DFT results

Within HSE06, the (11-20) surface of Hf3TiAs4 in P3m1 (9.3 Å film) is found to have a mean density of states in a window of roughly ±0.2 eV centred on E_F of 0.415 states/eV per atom.

ScPdAuZn in F-43m, cubic was studied in LDA, where its mean density of states in a window of roughly ±0.2 eV centred on E_F equals 0.482 states/eV per atom and its average band velocity magnitude at E_F equals 6.876 10⁵ m/s.

Mg3PdAu(010) in Cmcm, orthorhombic (7.9 Å film) was studied in GGA-PBEsol (remark: doubtful), where its mean density of states in a window of roughly ±0.2 eV centred on E_F equals 0.293 states/eV per atom.

A (100) slab of WCo2Ni (about 9 Å thick ({110} on the underlying tetragonal axes), with Ir for the outermost Co) was studied in GAM, where its mean density of states in a window of roughly ±0.2 eV centred on E_F equals 1.015 states/eV per atom.

Hf3SiN in Cmcm, orthorhombic was studied in r2SCAN+SOC, where its mean density of states in a window of roughly ±0.2 eV centred on E_F equals 0.366 states/eV per atom.

SrAg2Al2 in I4/mmm, tetragonal was studied in rev-vdW-DF2, where its mean density of states in a window of roughly ±0.2 eV centred on E_F equals 0.490 states/eV per atom.

Within SOGGA, YPtSn in P-62m is found to have a mean density of states in a window of roughly ±0.2 eV centred on E_F of 0.327 states/eV per atom.

CaScSb(100) in I4/mmm, tetragonal (6.7 Å film) was studied in r²SCAN, where its mean density of states in a window of roughly ±0.2 eV centred on E_F equals 0.963 states/eV per atom.